| formula | symmetry | system | functional | remark | density of states within about 0.2 eV of the Fermi energy [states/eV per atom] |
|---|---|---|---|---|---|
| MgLa2 | Cmcm | (001) surface, 14.3 Å film | PBEsol | doubtful: the cells may differ in a second way, such as a distortion that only some of them made, so their differences needn't come from the stated change | 1.188 |
| (1 1 0)-oriented WCr4 surface | I4/m, No. 87 | 13.7 Å slab | PBEsol | - | 0.776 |
| (1 0 0)-oriented WIr3 surface | Pmmn, No. 59 | 8.7 Å slab | BEEF-vdW | - | 0.788 |
| (10-10)-oriented Yb3AuIn3Ge2 surface | P-62m, No. 189 | 18.9 Å slab | GAM | - | 0.361 |